* Cd2Os(CN)6 [No. 162], T = 300 K: DFT (r2SCAN) lattice thermal conductivity κL of an individual 100 nm crystallite along the a axis 1.8 W/m-K, grain-interior phonon thermal conductivity parallel to b at 100 nm grain size 1.8 W/m-K, κL along c in a single 100 nm grain 2.3 W/m-K
* AgP2O6 [Cmcm], at 600 K: DFT (r2SCAN) lattice thermal conductivity κL of an individual 100 nm crystallite along the a axis 1.7 W/m-K, grain-interior phonon thermal conductivity parallel to b at 100 nm grain size 1.9 W/m-K, κL along c in a single 100 nm grain 4.6 W/m-K